Calculated properties

DFT-PBEsol predicts that Cd6S5Se in P3m1 has a lattice constant a of 4.158 Å and a lattice constant c of 20.33 Å.
DFT (r2SCAN) gives Ti at the W position (next to 2 Ge and 8 Si) in W2MoGe2Si4 in Fmm2 (1 in 6) a lattice constant a of 4.598 Å, a lattice constant b of 7.968 Å, a lattice constant c of 13.77 Å, a mean distance from the doped site to its 10 nearest neighbours of 2.649 Å and a change in volume per atom of 0.433 %.